| Crystal | Space group | Case | Functional | Result |
|---|---|---|---|---|
| Mo2RhCo | #123 | - | HSE06 | C13 176.6 GPa; C33 530.6 GPa; C44 189.9 GPa; ν_H 0.266; isotropic aggregate V_P 6.875 km/s; transverse sound velocity v_t of the polycrystalline aggregate 3.884 km/s |
| hexagonal Laves phase Mn2Co3Ge | #194 | - | r²SCAN | C13 83.95 GPa; C33 277.7 GPa; C44 34.64 GPa; maximum atom-resolved spin moment 3.900 Bohr magnetons; ν_H 0.318; isotropic aggregate V_P 5.390 km/s |
| Rb2K2HgP2 | #166 | - | PBEsol | C13 6.99 GPa; C33 41.39 GPa; C44 5.84 GPa; ν_H 0.286; isotropic aggregate V_P 2.899 km/s; transverse sound velocity v_t of the polycrystalline aggregate 1.588 km/s |
| MgCd3Zn2Se6 | #156 | - | PBEsol | C13 38.38 GPa; C33 96.82 GPa; C44 14.31 GPa; ν_H 0.357; isotropic aggregate V_P 3.865 km/s; transverse sound velocity v_t of the polycrystalline aggregate 1.825 km/s |
| AgTlO2 | #166 | - | BLYP | C13 54.28 GPa; C33 195.3 GPa; C44 7.42 GPa; ν_H 0.391 |
| Mg2Co2Ge | #127 | - | PBEsol | C13 52.16 GPa; C33 166.4 GPa; C44 53.23 GPa; maximum atom-resolved spin moment 0.116 Bohr magnetons; ν_H 0.291; isotropic aggregate V_P 5.817 km/s |
| CaLaFe4Ge4 | #123 | - | r²SCAN | C13 63.38 GPa; C33 157.8 GPa; C44 42.53 GPa; maximum atom-resolved spin moment 2.872 Bohr magnetons; ν_H 0.283; isotropic aggregate V_P 4.879 km/s |
| SrZnGe2O6 | #148 | - | PBEsol | C13 35.61 GPa; C33 182.7 GPa; C44 26.85 GPa; ν_H 0.293; isotropic aggregate V_P 6.082 km/s; transverse sound velocity v_t of the polycrystalline aggregate 3.288 km/s |
| Mg2GeS4 | #164 | lattice fixed to that of Mg2SiS4 | r²SCAN | C13 38.18 GPa; C33 160.8 GPa; C44 32.04 GPa; ν_H 0.291; isotropic aggregate V_P 5.975 km/s; transverse sound velocity v_t of the polycrystalline aggregate 3.243 km/s |
| IrCu | #141 | - | r²SCAN | C13 222.6 GPa; C33 383.2 GPa; C44 131.4 GPa; ν_H 0.344; isotropic aggregate V_P 4.839 km/s; transverse sound velocity v_t of the polycrystalline aggregate 2.360 km/s |
| VMnAl2 | #123 | - | LDA | C13 137.6 GPa; C33 168.5 GPa; C44 145.5 GPa; maximum atom-resolved spin moment 2.023 Bohr magnetons; E_MCA (positive: easy axis, negative: easy plane) 0.074 meV/atom; magnetocrystalline anisotropy energy density (positive for an easy axis) 0.917 MJ/m³ |
| Na2BePbP2 | #156 | - | N12 | C13 10.94 GPa; C33 49.33 GPa; C44 3.26 GPa; ν_H 0.310 |